Hf at the Cu(111)/α-Al2O3(0001) coincidence interface with Al-terminated α-Al2O3, Γ = 1/0.72 atoms/nm², 13:4 interface supercell, twisted by 13.9°, Al2O3 lattice strained -4.2% and -4.2% / r2SCAN (remark: not checked against measurements; an idealized interface, with no sites tried inside the Al2O3; the cell's two interfaces act on each other across the thin layer) / solute segregation energy to the lowest-energy site from a substitutional site in bulk Cu (negative if bound): -2.26 eV
dissociation of adsorbed AlCl2I into AlClI* and Cl* on Al-terminated NiAl(100) / r2SCAN+rVV10//rev-vdW-DF2 (remark: the same calculation in rev-vdW-DF2 missed its lab check) / activation energy (Ea) relative to the adsorbed reactant state: 0.36 eV / energy of the activated complex relative to the reactant in the gas phase: -2.71 eV
monoclinic HfO2 (P21/c), Ba atom occupying a Hf lattice site adjacent to a Nb atom occupying a Hf lattice site, charge -2, spin 1/2, about C1 symmetry, nucleus: O with 1 Nb at 1.92 Å, 1 Hf at 1.98 Å and 1 Ba at 2.37 Å, 1.92 Å from the atom with the most spin / HSE06 / isotropic ¹⁷O HFCC: 2.79 MHz / anisotropic ¹⁷O hyperfine coupling constant b (A∥ = a + 2b): -1.50 MHz / ¹⁷O nuclear quadrupole coupling e²Qq/h: 2.75 MHz / asymmetry parameter η: 0.39 / Voronoi atomic spin population ρ: 0.006 electrons / PAW-sphere p spin population of the atom: -0.009 electrons
diamond-cubic Ge (Fd-3m), Sn on Ge's site next to interstitial H, at the measured lattice, charge 0, spin 1/2, about C3v symmetry, nucleus: H with 1 Ge at 1.64 Å, part of the defect, 4.48 Å from the atom with the most spin / r2SCAN on HSE06 geometries (remark: this charge is never the stable one; sensitive to the k-mesh) / isotropic component of the ¹H hyperfine tensor: 324 MHz / ¹H anisotropic hyperfine constant b (A∥ = a + 2b): -0.41 MHz / Voronoi atomic spin population ρ: 0.152 electrons